LiTiCo4Si2 in P4/mmm
functional: PET-OMat-S (machine-learned potential)
energy of mixing from TiCo2Si and LiCo2Si in the Fm-3m structure: -25.37 meV/atom